Simulation summary

formula; case; functional; remark; dopant or impurity segregation energy, bulk Au substitutional site as zero (negative if trapped) [eV]
K at the Σ7 (321)[-111] symmetric tilt grain boundary in fcc Au; substituting for Au 2.0 Å from the boundary plane, one solute atom per 0.95 nm²; DFT (r2SCAN); this method missed its lab check; -0.65